Calculated properties

According to LDA, the (100) facet of ZrCuSi₂ in P4/nmm (5.5 Å film) has an average DOS within approximately ±0.2 eV of the Fermi level of 0.551 states/eV per atom.

At the r²SCAN level, a thin film exposing the (100) face of Rh₆CoPt₂ (about 11 Å thick (on the ordered crystal's own axes), with Cu for the outermost Rh) shows a total magnetic moment per atom of 0.6 μ_B/atom.

According to r²SCAN, Be2Ge2P3As in C2 has a lattice parameter a of 11.73 angstrom, a lattice parameter b of 5.239 angstrom and a c of 5.246 angstrom.

At the r²SCAN level, the (112̄0) facet of CrSi2-type tantalum digermanide (4.1 Å film) (remark: doubtful) shows an average DOS within approximately ±0.2 eV of the Fermi level of 0.495 states/eV per atom.